First-principles data

According to DFT-r2SCAN, intermetallic HfMnRh2 (P4/mmm) has an unscreened intraband plasma energy of 3.93 eV, a minimum unscreened plasma energy over polarizations of 3.35 eV, a lowest plasmon energy ħω_pl of 13.48 eV, a solar absorptivity of the opaque material of 47 %, a VLT (10 nm film) of 18 % and a hyperbolic bandwidth of 0.00 eV.
According to DFT-r2SCAN, YBi2O4Te (P4/mmm) has an unscreened intraband plasma energy of 3.15 eV, a minimum unscreened plasma energy over polarizations of 0.30 eV, a lowest plasmon energy ħω_pl of 12.55 eV, a solar absorptivity of the opaque material of 69 %, a VLT (10 nm film) of 88 % and a hyperbolic bandwidth of 0.87 eV.
At the DFT-r2SCAN level, intermetallic La2Pd2Pt (Immm) shows an unscreened intraband plasma energy of 4.05 eV, a minimum unscreened plasma energy over polarizations of 3.67 eV, a lowest plasmon energy ħω_pl of 10.98 eV, a solar absorptivity of the opaque material of 49 %, a VLT (10 nm film) of 34 % and a hyperbolic bandwidth of 0.00 eV.
According to DFT-r2SCAN, AuSn (I4/mmm) has an unscreened intraband plasma energy of 8.12 eV, a minimum unscreened plasma energy over polarizations of 7.95 eV, a lowest plasmon energy ħω_pl of 10.15 eV, a quasi-static Q_LSPR (−ε1/ε2) at 633 nm of 1.3, a solar absorptivity of the opaque material of 15 % and a VLT (10 nm film) of 16 %.